La3Ni3Ge2 [No. 63], (110) surface, thickness t = 7.8 Å; r²SCAN+rVV10; N(E) within ~0.2 eV of E_F: 0.678 states/eV per atom
MgScRhPd [No. 216], (110) surface, thickness t = 11.2 Å; r²SCAN+SOC; N(E) within ~0.2 eV of E_F: 0.466 states/eV per atom